surface reaction Zn(C₂H₅)₂F(ads) + WF₅(ads) → W(C₂H₅)F₅(ads) + Zn(C₂H₅)F(ads) on W(110) by r2SCAN+rVV10//rev-vdW-DF2 (remark: the same calculation in rev-vdW-DF2 missed its lab check; an adsorbate has partly split; a reactant or product has no intact minimum; further bonds break past the saddle) → activation barrier from the separately adsorbed reactants 1.20 eV
BuNH2 adsorbed on bare TiN(100), undissociated, 0.86 molecules/nm² by r2SCAN+rVV10 (remark: this method missed its lab check) → adsorption energy (negative if bound) -1.34 eV
one oxygen atom introduced into the amorphous Ta₂N structure, mean over cells, most stable site half filled in equilibrium with ideal triplet O2 gas by RPBE on rescaled r2SCAN geometries (remark: not checked against measurements; the glass itself settled at a site, which makes this unsure; a most stable site has a host atom moved to another place, and a lower one may have been missed; a learned potential made the glass) → log10 of the gas pressure in bar (25 °C) -109.0, log10 of the gas pressure in bar (100 °C) -85.2, log10 of the gas pressure in bar (400 °C) -43.2
otherwise H-covered Si(001)-(2×1) with SB steps (rebonded), reaction GeH4(g) → GeH3* + H* (dissociative adsorption; GeH3 goes to the Ge atom and H to the Si atom) at two neighbouring rebonded atoms at a step's foot (bare Si and bare Ge), 4.73 nm² supercell by r2SCAN+rVV10 (remark: not checked against measurements) → adsorption energy before reaction (negative if bound) -0.36 eV, reaction energy (from the separated reactants to the product) -2.40 eV
amorphous Ga-Zn oxide (Ga:Zn = 2:1), Ga atom (bonded to 4 O; 2.36 Å from the defect) at interstitial H (charge +1; as a hydroxyl; nearest metals Zn at 2.3 Å, Ga at 2.4 Å, Zn at 2.6 Å, Zn at 2.8 Å and Ga at 3.1 Å) by r2SCAN (remark: such values missed their lab check; a learned potential made the glass) → quadrupole coupling C_Q of ⁷¹Ga 16.9 MHz, field-gradient asymmetry η 0.71
pyridine adsorbed on bare Pd(111), coverage 0.95 per nm², intact by rev-vdW-DF2 (remark: the same calculation in r2SCAN+rVV10 missed its lab check) → adsorption energy (negative if bound) -1.87 eV
single V atom on freestanding 1T-HfS₂ monolayer with one S vacancy in the top S layer by RPBE on r2SCAN+rVV10 geometries (remark: the same calculation in r2SCAN+rVV10 missed its lab check) → binding energy (at its deepest site, against the free atom, positive if bound) 3.58 eV, energy relative to the free atom (at the transition state for passing through) -0.83 eV, energy relative to an adatom on the pristine sheet (at its deepest site) -0.35 eV, energy relative to an adatom on the pristine sheet (at the transition state for passing through) 2.39 eV
surface reaction SiI₂OC(CH₃)(CHC(CH₃)(O))(ads) → SiIOC(CH₃)(CHC(CH₃)(O))(ads) + I(ads) on CsCl-type RuSi(110) with Ru/Si termination by harmonic transition-state theory on optB88-vdW//rev-vdW-DF2 (remark: the same calculation in rev-vdW-DF2 missed its lab check on barriers) → log10 of the forward rate constant in s⁻¹ (200 °C) 10.5, log10 of the forward rate constant in s⁻¹ (300 °C) 10.7, log10 of the forward rate constant in s⁻¹ (400 °C) 10.9, log10 of the backward rate constant in s⁻¹ (300 °C, per site at unit coverages) 9.5
amorphous Al2O3 with 7.2 OH per nm², reaction O-[C3H9Si]* + WCl5 → O-WCl4* + [C3H9Si]Cl at a full inhibitor layer of (dimethylamino)trimethylsilane (bound by SiMe3(NMe2) + H* → SiC3H9* + C2H7N; 2.7 per nm²), less one molecule per cell,, 1.11 nm² cell, gas at 10 Pa by transition-state theory on r2SCAN+rVV10 (remark: not checked against measurements; one patch of a glass that a learned potential made; the slab has a lower form; with estimated vibrations) → log10 of the prefactor of the reaction from the adsorbed state in s⁻¹ (400 °C) 13.2, log10 of the rate constant of the reaction from the adsorbed state in s⁻¹ (400 °C) 0.7
InGaZnO4 [P2/m], Ir on Ga's site, with its cations ordered, net spin 1 μB at charge +3 and 0 μB at charge +2 by HSE06 + one-dimensional multiphonon theory (remark: the repulsion is overstated; depends on where the coupling is taken; such values missed their lab check badly, and real capture can be far faster) → direct multiphonon capture cross-section at 300 K (hole capture at charge +2) 1.6e-24 cm², direct multiphonon capture cross-section at 450 K (hole capture at charge +2) 5e-23 cm², direct multiphonon capture coefficient at 300 K (hole capture at charge +2) 1.3e-17 cm³/s
the reaction Ir(cod)(Cp)* + O* → Ir(cod)* + cyclo[CH(O)CHCHCHCH]* on Ir(211), cod: 1,5-cyclooctadiene by RPBE//rev-vdW-DF2 (remark: the path may rise further; a much lower path may exist; only an estimate, as no saddle converged) → activation barrier from the separately adsorbed reactants 1.00 eV
amorphous Ta2O5 with 4.7 OH per nm², reaction Ru(tmm)(CO)3 → Ru(tmm)(CO)2* + CO (Ru(tmm)(CO)3 = tricarbonyl(trimethylenemethane)ruthenium) at a full inhibitor layer of acetylacetone (enol) (bound by Hacac + OH* → C5H7O2* + H2O; 3.1 per nm²), 1.27 nm² cell by optB88-vdW//r2SCAN+rVV10 (remark: not checked against measurements; an unconfirmed saddle; one patch of a glass that a learned potential made; the slab has a lower form) → transition-state energy (relative to the separated reactants) 1.03 eV, activation barrier (from the adsorbed state) 1.92 eV, shift of the transition-state energy by the inhibitor (inhibited less uninhibited surface, each at its best site) 0.48 eV
the reaction MoO(H2O)(NH)* → MoO(NH)* + H2O* on Mo/N-terminated β-Mo2N(001) by rev-vdW-DF2 (remark: this method missed its lab check) → activation barrier from the adsorbed reactant 0.63 eV
cubic BAs [F-43m], Si on As's site, charge -1, no free-carrier scattering by PBEsol (partly with r2SCAN force constants) + T-matrix and Boltzmann transport (remark: the same calculation in r2SCAN missed its lab check on dopants that give free carriers) → threshold defect concentration (lowering the lattice thermal conductivity at 300 K by 10%) 1.2e+18 cm⁻³, threshold defect concentration (lowering the lattice thermal conductivity at 300 K by 50%) 1.4e+19 cm⁻³
the gas-phase dissociative ionization e⁻ + TeH(OSiMe3) → TeH + OSiMe3⁺ (rearranged) + 2 e⁻ by B2GP-PLYP-D3(BJ)//ωB97X-D3(BJ) (remark: not checked against measurements) → thermochemical threshold energy at 0 K 8.60 eV
the gas-phase reaction In(NEtMe)3 → InH(NEtMe)2 + MeN=CHMe by r2SCAN-D4//PBE0-D3(BJ) (remark: not checked against measurements) → activation enthalpy at 298 K (one step) 120.5 kJ/mol
amorphous In-Ga-Zn-O (In:Ga:Zn = 1:2:1), Ga atom (bonded to 5 O at 1.85 to 2.09 Å), undefected host, quenched structure no. 3 by HSE06 on r2SCAN geometries (remark: such values missed their lab check; a learned potential made the glass) → quadrupole coupling C_Q of ⁷¹Ga 16.8 MHz
Ge-Ge bond cleavage in GeH(GeH₃)(OH)-GeH₃ (a cluster model of germanium) by OH⁻ in aqueous solution, 3 added explicit waters, c(etchant) = 1 mol/L, direct no-adduct path instead of the lowest path located by LC-ωPBE-D3(BJ)/SMD//B3LYP-D4 (remark: this method missed its lab check; ωB97M-V's barriers for Ge and SiGe are far above those from measured etch rates) → Gibbs energy barrier at 25 °C (largest rise from the reactants or any minimum reached first) 89.1 kJ/mol
iPr-dad adsorbed on Co/Si-terminated CoSi2(110), iPr-dad: 1,4-diisopropyl-1,4-diazabutadiene by rev-vdW-DF2 (remark: this method missed its lab check) → adsorption energy (negative if bound) -2.69 eV, formation energy (against CH4(g), NH3(g) and H2(g)) 5.60 eV
substitutional P on the Si site 4.6 Å below the Si/Ti-terminated C54-TiSi₂(131) surface, indices refer to a cell with a < b < c by rev-vdW-DF2 (remark: this method missed its lab check on pure metals) → substitution energy (P taken from gaseous PH3 minus 3/2 H2, Si returned to solid Si) -0.79 eV
the gas-phase ion-pair formation e⁻ + InMe(dmae) → In(dmae)⁺ + CH3⁻ + e⁻, dmae: 2-dimethylaminoethoxo by B2GP-PLYP-D3(BJ)//ωB97X-D3(BJ) (remark: not checked against measurements) → thermochemical threshold energy at 0 K 8.29 eV
perovskite SrTiO₃ with 7 Sr replaced by Ba in a supercell of 8 formula units, one special quasirandom structure relaxed to zero stress, space group R3m, pseudocubic a ≤ b ≤ c by r2SCAN+rVV10 (remark: not checked against measurements) → lattice constant a 3.992 Å, lattice constant b 3.992 Å, lattice constant c 3.992 Å, volume per formula unit 63.60 Å³, mean bond angle at the anions that join octahedra 172.6 degrees, largest deviation of a cell angle from 90° 0.1 degrees
gaseous Mo(EtCp)(CO)(NO), name: carbonyl(ethylcyclopentadienyl)(nitrosyl)molybdenum by r2SCAN-D4//ωB97X-D3(BJ) (remark: not checked against measurements; the double hybrid and the other functionals disagree) → vertical ionization energy 7.04 eV, adiabatic ionization energy 6.77 eV
SiC [P63mc], single Shockley stacking fault (3,1) on (0001), 4H polytype, Zhdanov numbers counted towards the Si face, under 3% tensile strain along the plane's normal, counting the work against that constant stress by LDA on r2SCAN geometries (remark: not checked against measurements) → fault energy 15.6 mJ/m²